DD-RSH-CAM run on anosovite-type Ta3N5, substitutional Cl on the N site (Cl_N), on the 8f site with 3 Ta neighbours at a mean 2.01 Å finished: shortest Cl–Ta separation, defect charge +2 = 2.45 Å, Cl displacement from the ideal lattice site, charge state +2 = 0.91 Å